Computed values

Formula & Symmetry & Case & Method & Remark & Result \\
\hline
SiF2 adsorbed on W(110) & - & - & RPBE//rev-vdW-DF2 & the same calculation in rev-vdW-DF2 missed its lab check on binding energies & harmonic free energy of adsorption at 10 Pa (200 °C) -0.72 eV; harmonic free energy of adsorption at 10 Pa (300 °C) -0.46 eV; harmonic free energy of adsorption at 10 Pa (400 °C) -0.21 eV \\
aqueous conversion of [In(HO2)3(H2O)3] (octahedral, singlet, ligand bound by 3 O, protonated at O ×3) to [In(HO2)3(H2O)2] (trigonal bipyramidal, singlet, ligand bound by 3 O, protonated at O ×3) & - & balanced by liquid water; ligand, in any protonation state: peroxide & r2SCAN-D4/SMD//B3LYP-D4 with no outer waters & not checked against measurements & standard Gibbs energy change at 25 °C 10.3 kJ/mol \\
pristine Mo(110) & - & full inhibitor layer of 2,2,6,6-tetramethyl-3,5-heptanedione (enol) (bound by Hthd → C11H19O2* + ½ H2), 1.54 nm² slab cell, inhibitor loading 1.3 molecules/nm² & r2SCAN+rVV10 & - & work function 3.37 eV \\
[CdF$_2$(H$_2$O)$_4$] + F⁻ = [CdF$_3$(H$_2$O)$_3$]⁻ + H$_2$O in water & - & - & r2SCAN-D4/SMD//B3LYP-D4 with 12 explicit outer waters & the same calculation in ωB97M-V/SMD missed its lab check; the method's mean absolute error on like measurements is 1.9 log units & log10 of the binding constant at 25 °C 2.5 \\
amorphous InGaZnO$_4$ & - & O atom (bonded to 1 In and 3 Ga; to 1 In and 2 Ga without the defect; 3.73 Å from the defect) at interstitial H (charge +1; as a hydroxyl; nearest metals Zn at 2.5 Å, In at 2.6 Å, Ga at 3.0 Å, In at 3.0 Å and In at 3.2 Å) & HSE06 on r2SCAN geometries & such values missed their lab check; a learned potential made the glass; includes a lasting rearrangement of the glass & quadrupole coupling C_Q of ¹⁷O 2.82 MHz \\
HfO$_2$, polar orthorhombic phase (Pca21) & - & (001) film, 0% biaxial strain, homogeneous switching via the tetragonal phase & HSE06 on r2SCAN+rVV10 geometries & not checked against measurements & switching barrier 83.3 meV per formula unit \\
intermetallic NiAl & Pm-3m, cubic & ledge along [1-10] on the (110)-oriented surface, (3 3 -1) vicinal, 8.6 Å terraces, step height 1 layer, no reconstruction, 2nd-lowest-energy edge termination (PBEsol, midpoint μ), min. CN = 7 at Ni, Al deficit 0.5 atoms/period vs bulk + terraces & PBEsol & - & lowering of the step energy by relaxation (per period) 240 meV; number of missing neighbours per period (within 2.98 Å, beyond the terraces') 4; step period 4.05 Å; step height 2.02 Å \\
(2×2) phase of fcc-site O on Ir(111) at 1/4 ML coverage & - & C atom (in C2F3O2; bonded to 3 F and C) of reacted CF3COOH (split into C2F3O2 (on Ir) and H (on O)), adsorbed at a surface density of 0.98 × 10¹⁴ per cm² & r2SCAN+rVV10 & other products may be lower & shortest bond length C-F 1.33 Å; longest bond length C-F 1.34 Å; bond length C-C 1.54 Å; height above the adsorbate-free surface's top heavy atom 3.0 Å \\
free-standing (001) slab of polar orthorhombic (Pca21) ZrO$_2$ with 6 cation layers & - & polar axis c, 1×2 cell, with 2 × (OH⁻ added on the positive face and H⁺ added on the negative face), doped with 2 N for O and 1 O vacancy per 53 Å² cell, dopants in the middle layers & r2SCAN+rVV10 & not checked against measurements; the doped film is only metastable & mean number of cations bound to N 4; mean bond length of N 2.180 Å; mean Bader charge of N -1.65 e; shortest distance from N to N 2.90 Å; shortest distance from N to O vacancy 4.20 Å; mean change in the bond vectors far from the dopants 0.13 Å \\
BN & F-43m & interstitial Ta, in the growth that favours it most, with chemical potentials relative to the elements of -0.92 eV for Ta & r2SCAN with HSE06 band edges & a lower state may be missing; an unsure finite-size correction; the guest may have taken a host atom's site; not checked against measurements & formation energy with Fermi level at valence band top (charge +5) 11.69 eV; formation energy with Fermi level at valence band top (charge +4) 12.54 eV \\
reaction EtCpH* → (EtCp)* + H* on Al-terminated RuAl(100) & - & EtCpH: 1-ethylcyclopentadiene & optB88-vdW//rev-vdW-DF2 & not checked against measurements & reaction energy (each species adsorbed separately) -0.10 eV \\
α-Al2O3 & R-3c & Ru on Al's site, charge -1, no free-carrier scattering, 1e20 defects/cm³, averaged over directions & r2SCAN + T-matrix and Boltzmann transport & this method missed its lab check on dopants that give free carriers & lattice thermal conductivity at 300 K (with only the defect's mass change) 31.3 W/(m K) \\
clean Si(100)-p(2×2) surface with asymmetric dimers & - & C atom (bonded to N and 2 C; one of 2 alike) of intact adsorbed benzotriazole, adsorbed at a surface density of 0.85 × 10¹⁴ per cm² & r2SCAN ΔSCF on r2SCAN+rVV10 geometries & its lab check passed, but had no case like this; less sure, as electrons probably drifted into a level that the hole pulls down & core-level C 1s binding energy (from the vacuum level of the adsorbate-free surface, calibrated to one measured line) 291.01 eV \\
Rh on Ti's site in amorphous TiB2 & - & mean over sites & RPBE on r2SCAN geometries & not checked against measurements; a learned potential made the glass & substitution energy (against bulk Rh and bulk Ti) 1.07 eV \\
a-HfO$_2$/a-In$_3$GaZn$_2$O$_8$ interface with a nearby oxygen vacancy & - & at a depth of 0.1 Å in amorphous HfO$_2$ from interface 2, with 2 Hf and 1 Zn nearest neighbors & HSE06 & one site in one model & net spin moment (charge state +2) 0.00 μB; shortest distance across the vacancy, Zn-Hf (charge state +2) 3.70 Å \\
amorphous SiO2 with 4.1 OH per nm² & - & MoCl5 adsorbed on a full inhibitor layer of 1,3-diisopropylimidazol-2-ylidene (bound by IiPr + H* → C9H17N2*; 0.7 per nm²), 1.45 nm² cell & transition-state theory on HSE06-D3(BJ)//r2SCAN+rVV10 & not checked against measurements; one patch of a glass that a learned potential made; the slab has a lower form; with estimated vibrations & Arrhenius activation energy of molecular desorption (400 °C) 2.36 eV; log10 of the rate constant of molecular desorption in s⁻¹ (250 °C) -3.7; log10 of the rate constant of molecular desorption in s⁻¹ (400 °C) 1.4; log10 of the rate constant of molecular desorption in s⁻¹ (550 °C) 4.6 \\
molybdenum sulfide MoS$_2$ & P6$_3$/mmc, hexagonal & polytype 2H, tensile axis [2-1-10], other σ$_{ij}$ = 0 & rev-vdW-DF2 & the structure may change to another form before the highest stress & true tensile stress (at 18.8% tensile strain) 16.5 GPa; true tensile stress (at 19.1% tensile strain) 16.4 GPa; true tensile stress (at 19.4% tensile strain) 16.4 GPa; true tensile stress (at 19.7% tensile strain) 16.6 GPa; true tensile stress (at 20% tensile strain) 16.5 GPa; true tensile stress (at 20.8% tensile strain) 16.4 GPa \\
an O vacancy near the interface of amorphous Al2O3 on amorphous SiO2 & - & 2.6 Å into the amorphous Al2O3 from interface 1, at a site bonded to 3 Al & TASK & one site in one model; a metastable level in HSE06; not converged with the cell's size; the same calculation in HSE06 missed its lab check & transition level above valence band of amorphous Al2O3 (-1/-2) 4.61 eV \\
clean p(2×2)-reconstructed Ge(100) surface with asymmetric dimers & - & SiH3Cl adsorbed, cell footprint 1.28 nm², gas pressure set to 10 Pa & transition-state theory on HSE06-D3(BJ)//r2SCAN+rVV10 & not checked against measurements & log10 of the equilibrium fractional coverage by the intact molecule, ignoring reactions (250 °C) -6.2 \\
sublimation 1/2 Rh2(C8H10F3N2)4(s) → RhC16F6H20N4(g) (C8H10F3N2 has SMILES CC(C)(C)c1cc(C(F)(F)F)[n-]n1) & - & molecular crystal, I41/a, Z = 2 (primitive cell), ordered model of the disordered structure & rev-vdW-DF2 & this method missed its lab check on differences between like compounds; this functional's sublimation energies depend on the pseudopotentials & static sublimation energy (no vibrations) 354.6 kJ/mol; sublimation enthalpy at 298 K (estimated as the static energy minus 2RT) 349.6 kJ/mol \\
reaction SiCl* → Cl* + Si* on Si/Ti-terminated C54-TiSi2(131) (axes a < b < c) & - & - & optB88-vdW//rev-vdW-DF2 & not checked against measurements & reaction energy (each species adsorbed separately) -1.07 eV \\
gaseous Al(NEtMe)2 & - & name: bis(ethylmethylamido)aluminium & ωB97M-V without VV10//ωB97X-D3(BJ) & not checked against measurements & mean static electronic polarizability 19.5 Å³ \\
single gas-phase pair of neutral Ar and Cr atoms & - & zero of energy at infinitely separated atoms, lowest electronic state obtained & scalar-relativistic PBE0 & not checked against measurements & interaction energy (1.8 Å apart) 3.852 eV; interaction energy (2 Å apart) 1.833 eV; interaction energy (2.2 Å apart) 0.927 eV; interaction energy (2.4 Å apart) 0.504 eV; interaction energy (2.6 Å apart) 0.292 eV; interaction energy (2.8 Å apart) 0.176 eV \\
the second transition state in the aqueous cleavage of the Al-O bond of Al(OH)2(H2O)-OSi(OH)3 (a cluster model of a silicate of Al) by HO2⁻ (keeping its O-O bond) & - & 3 further explicit waters, etchant at 1 mol/L, a path on which the metal first binds the new group; at this point: 2 H transfers & ωB97M-V/SMD//B3LYP-D4 & - & Al-O Wiberg bond order (bond to the leaving group) 0.37; intrinsic atomic orbital charge on the central Al 1.44 e; intrinsic atomic orbital charge on the leaving O -0.98 e \\
gaseous MoCpCl2 & - & name: dichloro(cyclopentadienyl)molybdenum & ωB97X-D3(BJ) & - & Hirshfeld charge on the Mo atom 0.51 e; Hirshfeld charge on the cyclopentadienyl ligand 0.09 e; Hirshfeld charge on each Cl atom -0.30 e; Hirshfeld spin population on the Mo atom 2.46; Hirshfeld spin population on the cyclopentadienyl ligand 0.22; Hirshfeld spin population on each Cl atom 0.16 \\
Cu & Fm-3m, cubic & (111) cleavage through a layer of substitutional Ti on Cu sites, Ti areal density 4.52 nm⁻², i.e. 1 per 4 in-plane primitive cells, uncharged cell, interlayer spacing 2.06 Å at the cut & RPBE on rescaled r2SCAN geometries & the same calculation in r2SCAN missed its lab check & change in the relaxed work of separation per Ti atom (its segregation energy from the crystal to the new surface, negative if it embrittles) 0.14 eV; relative change in the relaxed work of separation (from the pure crystal's) 4.4 % \\
reaction MoCp(NH)* → MoCpN* + H* on Mo/N-terminated β-Mo2N(001) & - & - & rev-vdW-DF2 & this method puts whole depositions too far uphill & reaction energy (each species adsorbed separately) 0.38 eV \\
polar orthorhombic (Pca21) Hf0.5Zr0.5O2 with Co on 3.12% of the cation sites and compensating vacancies on 1.56% of the O sites & - & stress-free, one quasi-random Zr16Hf15CoO63 cell, uniform polarization reversal through the tetragonal structure & LDA & not checked against measurements & switching barrier 43.0 meV per formula unit; energy of the reversed state relative to the start, with the dopants left in place 9.9 meV per formula unit; spontaneous polarization (half the charge switched along c) 52.3 μC/cm² \\
gaseous Si(OH) & - & name: hydroxosilicon & ωB97X-D3(BJ) & - & zero-point energy 0.342 eV \\
polar orthorhombic HfO$_2$ (space group 29) with cation-site Lu at 6.25% and compensating O vacancies on 1.56% of the O sublattice & - & fully relaxed Hf$_{30}$Lu$_2$O$_{63}$ supercell, one special quasi-random structure & r2SCAN+rVV10 & - & mean Bader charge of Lu 2.21 e; mean Bader charge of Hf 2.73 e; mean Bader charge of O -1.37 e \\
Ga(NMe2)3 adsorbed on bare β-Ga2O3(010) & - & 0.73 intact molecules per nm² & rev-vdW-DF2//r2SCAN+rVV10 & not checked against measurements; counts from the monomer, though the vapour can be largely dimers; the surface is metastable, as it has a lower form; at best metastable, as a reacted form is lower in r2SCAN+rVV10 & adsorption energy (negative if bound) -4.37 eV \\
an isolated pair of neutral Al and Se atoms & - & lowest electronic state found & scalar-relativistic r2SCAN & - & energy of the next electron configuration found above the lowest (0.7 Å apart) 0.97 eV \\